Simulation summary

Crystal  Method  Remark  Energy change on dissociation at 0 K [eV]
dissociation of gaseous InCl(PH3)⁺ into In(PH3) and Cl⁺  ωB97M-V//ωB97X-D3(BJ)  not checked against measurements  9.23